| compound | space group | case | theory | remark | relative energy vs. the run started from ferromagnetic order [meV per Fe atom] |
|---|---|---|---|---|---|
| Fe$_2$PtPd intermetallic | P4/mmm | spin-paired calculation | RPBE | doubtful: it includes the strain energy of another functional's geometry | 1058 |
| scandium iron germanide ScFe$_6$Ge$_6$ | P6/mmm | spin-paired calculation | PBE | - | 197.8 |
| indium iron oxide InFeO$_3$ | R3c | spin-paired calculation | r²SCAN | doubtful: it includes the strain energy of another functional's geometry | 472.1 |
| SbFeO$_3$ | R3c | ferromagnetic (0001) planes stacked antiferromagnetically | LAK | doubtful: it includes the strain energy of another functional's geometry | -1005 |
| sodium iron trifluoride | Cmcm | ferromagnetic (010) planes stacked antiferromagnetically | r²SCAN | doubtful: it includes the strain energy of another functional's geometry | -0.13 |
| beta-FeB | Pnma | no spin | PW91 | doubtful: it includes the strain energy of another functional's geometry | 114.8 |
| D03 Fe$_3$Ga | - | spin-paired calculation | vdW-DF-cx | doubtful: it includes the strain energy of another functional's geometry | 323.9 |
| brunogeierite (GeFe$_2$O$_4$) | - | spin-paired calculation | r²SCAN | doubtful: it includes the strain energy of another functional's geometry | 1344 |
| Ba2FeNbO6 | P4/mmm | no spin | PBEsol | - | 912.4 |
| hexagonal FeGe | P6/mmm | spins alternating (0001) planes | WC | doubtful: it includes the strain energy of another functional's geometry | -10.40 |
| L10 PdFe | P4/mmm | ferromagnetic (100) planes stacked antiferromagnetically | PBE | doubtful: it includes the strain energy of another functional's geometry | 98.77 |
| sodium ferrate | Cmcm | ferromagnetic (001) planes stacked antiferromagnetically | LDA+U | doubtful: it includes the strain energy of another functional's geometry | -9.55 |
| FeNbO4 | Cmmm | spins alternating (110) planes | LAK | doubtful: it includes the strain energy of another functional's geometry | -26.44 |
| ferberite (iron tungstate) | P2/c | spin-paired calculation | r²SCAN | doubtful: it includes the strain energy of another functional's geometry | 1104 |
| iron selenide | P6$_3$/mmc | spin-paired calculation | PBE | doubtful: it includes the strain energy of another functional's geometry | 231.7 |
| FePd$_2$Pt intermetallic | Fmmm | ferromagnetic (001) planes stacked antiferromagnetically | r²SCAN | doubtful: it includes the strain energy of another functional's geometry | 43.77 |